First-principles data

- La4CuZn in P4/mmm: hybrid DFT (HSE06) (remark: doubtful: it includes the strain energy of another functional's geometry) enthalpy of formation -0.2 eV per atom
- Mg2AgGaS4 in I-42m: DFT-PBEsol enthalpy of formation -1.0 eV per atom
- Ba3Ag3AlCd2Ge6 in F222: DFT-PBEsol (remark: doubtful: it relaxed to a cell whose proportions differ from the given one's by over 8%) enthalpy of formation -0.4 eV per atom
- Cd5S4Se in R-3m: r2SCAN+D4 enthalpy of formation -0.8 eV per atom
- HfTi2N3 in C2/m: DFT (r2SCAN) enthalpy of formation -2.0 eV per atom
- BaMg3 in P63/mmc: DFT (LDA) (remark: doubtful: it includes the strain energy of another functional's geometry) enthalpy of formation 0.0 eV per atom
- NbW3Co2Ni2Ge4 in Pm: DFT (LDA) (remark: doubtful: it includes the strain energy of another functional's geometry) enthalpy of formation -0.2 eV per atom
- Sc2ZnN in Cmcm: hybrid DFT (HSE06) (remark: doubtful: it includes the strain energy of another functional's geometry) enthalpy of formation -1.2 eV per atom
- HfNbSn in I4/mmm: rMS-RPBEl (remark: doubtful: it includes the strain energy of another functional's geometry) enthalpy of formation -0.4 eV per atom
- HfCo2Al5 in I4/mmm: hybrid DFT (HSE06) (remark: doubtful: it includes the strain energy of another functional's geometry) enthalpy of formation -0.4 eV per atom
- ZrTi2WN2 in Amm2: DFT (LDA) (remark: doubtful: it includes the strain energy of another functional's geometry) enthalpy of formation -1.4 eV per atom
- MgTe in P42/mnm: revTPSS enthalpy of formation -0.9 eV per atom; vs observed: MgTe (phase not stated): formation enthalpy = -209.3 kJ/mol (298.15 K)
- Fe3Pd3PtNi2 in Cm: DFT-PBEsol enthalpy of formation -0.1 eV per atom
- Mn3Al3Si2Ge in Fmm2: SCAN (remark: doubtful: it includes the strain energy of another functional's geometry) enthalpy of formation -0.3 eV per atom
- Mn4Fe3CoAl4 in I4mm: MACE-MPA-0 (machine-learned potential) enthalpy of formation -0.3 eV per atom
- Co2GaGe in Fm-3m: r2SCAN-L (remark: doubtful: it includes the strain energy of another functional's geometry) enthalpy of formation -0.1 eV per atom
- SrLa2Mg3Pd6Hg3 in F222: AM05 (remark: doubtful: it includes the strain energy of another functional's geometry) enthalpy of formation -0.6 eV per atom
- RuNi4Si10 in R-3m: hybrid DFT (HSE06) enthalpy of formation -0.4 eV per atom
- Pb4CdS5 in Immm: DFT (r2SCAN) enthalpy of formation -0.7 eV per atom
- Ta2NbMoSe8 in P-6m2: SG4 (remark: doubtful: it includes the strain energy of another functional's geometry) enthalpy of formation -0.8 eV per atom
- eta-Ti3N2 in R-3m: PET-MAD-S 1.6 (machine-learned potential) enthalpy of formation -1.7 eV per atom
- CuTa2O6 in P-1: hybrid DFT (HSE06) (remark: not the ground state) enthalpy of formation -2.4 eV per atom
- Ga4B2As5Sb in P3m1: rSCAN (remark: doubtful: the cell isn't fully relaxed) enthalpy of formation -0.1 eV per atom
- Sr2ZnGeN in P21/m: OFR2 (remark: doubtful: it includes the strain energy of another functional's geometry) enthalpy of formation -0.6 eV per atom